Simulation summary

Calculations on γ2-Mn5Al8 with PBEsol+DMFT at 600 K with a fixed double counting, paramagnetic yield a calculated paramagnetic-phase band gap from dynamical mean-field theory of 0.0 eV, a DMFT instantaneous local magnetic moment of 2.87 μB and a long-time μ_loc (DMFT) of 2.31 μB. With HSE, we obtain for Mg5P8 (#12) a calculated smallest valence-to-conduction band separation at the same k-point of 1.35 eV. Calculations on the (001) surface of Li2CaSiO4 (I-42m) with r²SCAN yield a surface formation energy of 1.03 J m⁻². Calculations on Fe8O9 (#2) with r2SCAN+U yield a stabilisation energy of the lowest-energy order found (collinear or non-collinear) with respect to the candidate's own magnetic order of 0.0 meV per magnetic atom, an energy lowering due to spin noncollinearity with the structure frozen of 0.0 meV per magnetic atom, an E(lowest collinear) − E(noncollinear) of 0.0 meV per magnetic atom, an energy lowering from the most stable planar or collinear to a non-coplanar spin structure of 0.0 meV per magnetic atom, a stabilization energy of the lowest collinear or noncollinear state relative to the ferromagnet of 49 meV per magnetic atom and a net magnetization μ₀M with unconstrained spin directions of 0.00 T. Calculations on Lu3Ru (#62) with r²SCAN yield a B0 of 73 GPa. With r2SCAN+rVV10, we obtain for smithsonite (ZnCO3) (R-3c) a shear elastic modulus of 61 GPa and an E of 160 GPa. With r²SCAN, we obtain for Ag3PSe4 (Pmn21) a shear elastic modulus of 13 GPa and an E of 34 GPa. With r2SCAN+rVV10, we obtain for CsTe4 (#14) a ρ_calc of 5.27 g/cm^3, an E_hull (compound itself excluded from the hull) of 0 meV/atom and a cohesive energy of the solid of 2.64 eV atom⁻¹. Calculations on LiLa4NiO8 (#65) with r2SCAN+U yield a B0 of 148 GPa. With r²SCAN, we obtain for the (3 1 0) face of ordered Ge0.125Si0.875 (#215) a surface formation energy of 1.51 J m⁻². With r²SCAN, we obtain for the (102) surface of AgGaTe2 (I-42d) a surface formation energy of 0.31 J m⁻². Calculations on MgHgO2 (R-3m) with AFQMC on cohesion (with the RPA's size correction) yield a cohesive energy from auxiliary-field quantum Monte Carlo of 3.609 eV atom⁻¹ and a relative correlation contribution to the cohesive energy of 50 %. Calculations on the (0 0 1) face of La4Zn2O (#139) with r²SCAN yield a surface formation energy of 0.76 J m⁻². With AFQMC on cohesion (with the RPA's size correction), we obtain for SrCuTeF (#129) a cohesive energy from auxiliary-field quantum Monte Carlo of 4.22 eV atom⁻¹ and a relative correlation contribution to the cohesive energy of 34.5 %. Calculations on Li2Ta4O11 (#167) with G0W0 with the Bethe-Salpeter equation (from r2SCAN) (remark: estimated for the indirect exciton, with the direct one at 4.91 eV) yield a calculated optical energy gap from BSE on top of G0W0 of 4.76 eV. With r²SCAN, we obtain for LuIn (#123) a shear elastic modulus of 35 GPa and an E of 89 GPa.